With GAM, we obtain for In6BiSb2Te2Se (space group C2/m) (remark: doubtful: the cell and its end members may not have kept one structure) an energy of mixing from In6Sb3Te2Se and In6Bi3Te2Se in the C2/m structure of -0.649 meV/atom.